First-principles data

Sr-Mg-In compound Sr4MgIn3 [#166]
functional: DFT-r2SCAN
rms group velocity of electrons at the Fermi energy: 6.46 10⁵ m/s
unscreened plasma frequency along a: 3.91 eV
plasma frequency for light polarized along b: 3.91 eV
ωp,c: 3.96 eV

InGa2As3 [Cc]
functional: r²SCAN+rVV10
G: 40 GPa
elastic modulus (E): 100 GPa

chalcopyrite SnBeP2, temperature: 300, grain: 20, mass of: Be, mass: 118.7
functional: Boltzmann equation in r²SCAN+rVV10, with Be's mass set to 118.7
average lattice thermal conductivity at 300 K for a grain size of 20 nm (BTE, r2SCAN, atomic mass of one element modified): 6.31 W m⁻¹ K⁻¹

Sr4GeAs4 [P-43n]
functional: Boltzmann equation in r²SCAN+rVV10
fractional contribution of intermode tunnelling to κph at T = 300 K from the phonon Boltzmann equation in r2SCAN: 22.13 %
r2SCAN Boltzmann-transport lattice thermal conductivity anisotropy (highest/lowest direction) at 300 K: 1.00
smallest eigenvalue of the κL tensor at 300 K (r2SCAN-BTE): 1.89 W m⁻¹ K⁻¹
mean phonon Γ/ω at 300 K (r2SCAN BTE): 1.52 %
isotropically averaged lattice contribution to the thermal conductivity at 300 K (vdW-corrected r2SCAN): 1.89 W m⁻¹ K⁻¹

Y4Ti3O12 [P1]
functional: DFT-r2SCAN
lattice contribution to the thermal conductivity along a at 300 K (Boltzmann transport, r2SCAN functional): 4.57 W m⁻¹ K⁻¹
κph(300 K) parallel to b from the Peierls–Boltzmann equation at the r²SCAN level: 4.27 W m⁻¹ K⁻¹
κph ∥ c (300 K, BTE, r2SCAN): 3.90 W m⁻¹ K⁻¹
Λ at κ_cum/κL = 0.5 (r2SCAN phonon BTE, 300 K): 40.4 nm
directionally averaged lattice thermal conductivity κl at 300 K for a monoisotopic composition (Peierls–Boltzmann equation, r2SCAN): 4.37 W m⁻¹ K⁻¹
4ph scattering rate Γ_4ph normalised by the total rate for heat-carrying modes at 300 K (BTE with r2SCAN force constants): 4.2 %

BaTiO3 [Amm2]
functional: r²SCAN with independent particles and HSE06's gap, at long wavelengths
long-wavelength birefringence in the independent-particle approximation: 0.066
long-wavelength refractive index (IPA): 2.21
experiment: size of the birefringence = 0.115 (orthorhombic, single crystal, 273 K, n_a - n_b, orthorhombic axes, a polar), refractive index = 2.395 (orthorhombic, at 589 nm, least principal value)

Al2AsP [P-4m2]
functional: DFT-r2SCAN
volumetric mass density: 3.06 g/cc
energy relative to the most stable decomposition products: 7 meV/atom
E_coh: 4.04 eV atom⁻¹

copper magnesium indium selenide CuMg2InSe4 [#121], temperature: 600, bands: hse06, carriers: electrons, doping: 19
functional: strained cells' stresses (r²SCAN+rVV10)
longitudinal elastic constant supplied to AMSET: 82 GPa

calcium cobalt niobium oxide Ca3CoNb2O9 [#14], (010) face
functional: DFT-r2SCAN
remark: perhaps lowered by a distortion
specific surface energy: 1.15 J m⁻²

Mg5SeS4 [#166], temperature: 900, bands: hse06, doping: 19
functional: Boltzmann transport at a constant relaxation time (r²SCAN's bands fitted to HSE06's, with spin-orbit coupling)
CRTA Seebeck coefficient α at nh = 10¹⁹ cm⁻³ and T = 900 K: 382 μV K⁻¹
conductivity mass of holes (p = 10¹⁹ cm⁻³, T = 900 K): 1.01 m_0
Fermi surface complexity factor at a hole concentration of 10¹⁹ cm⁻³ and 900 K: 0.5
maximum p-type power factor at 900 K (τ = 10 fs): 14.9 μW/(cm K²)
peak thermoelectric power factor (PF) for holes along the most favourable axis at 900 K with a constant relaxation time of 10 fs: 22.1 μW/(cm K²)
p-type power factor anisotropy at 900 K (best-axis peak over worst-axis value at the same doping): 18.6

tetragonal TiCaO3 perovskite, gap: HSE06, wavelength: 589, thickness: 500
functional: DFT-r2SCAN
calculated Kane parameter Ep for the transition across the lowest direct bandgap: 0.00 eV

MgNi4O8 [R-3m]
functional: Boltzmann equation in r²SCAN+U
remark: without scattering by spins
ratio of maximum to minimum directional lattice thermal conductivity at 600 K from the Boltzmann transport equation with r2SCAN+U: 4.65
lattice thermal conductivity along the least conductive direction at 600 K (BTE, r2SCAN+U): 4.16 W m⁻¹ K⁻¹
average lattice thermal conductivity at 600 K (r2SCAN+U): 14.3 W m⁻¹ K⁻¹

Sb4AsSe7 [P-3m1]
functional: DFT-r2SCAN
product of bulk resistivity and electron mean free path: 43.8 10⁻¹⁶ Ω m²
resistivity–mean free path product along the most favorable axis: 35.6 10⁻¹⁶ Ω m²
ρλ figure of merit along the least favorable axis: 81.2 10⁻¹⁶ Ω m²
signed spin polarisation of the current (majority +, minority −): 0.00 %

Ti2CSb [#194]
functional: DFT-r2SCAN
G: 54 GPa
elastic modulus (E): 143 GPa

Ho3WO7 [C2221]
functional: r²SCAN+U
mean atomic volume: 12.9 Å3/atom

SmRh [Pm-3m], (210) surface
functional: DFT-r2SCAN
work function: 3.04 eV